Crystal  Symmetry  Theory  m_h* (harmonic average over directions) [m_0]
copper gallium indium oxide (Cu2GaInO4)  P-3m1, trigonal  LDA+U  2.154